First-principles data

r²SCAN+rVV10 gives the etch step *GaCl2 + HCl(g) → *GaCl2-Cl + H (on 1 N), where Cl is shared with Ga and Ga (HCl splitting its H-Cl bond) on (0001) surface of GaN with an Cl : top-Ga ratio of 3 : 4 (surface area of 1.05 nm² per cell) (remark: the polar slab has an unscreened field) a bond length of the newly formed Ga–Cl bond in the product state of 2.34 Å.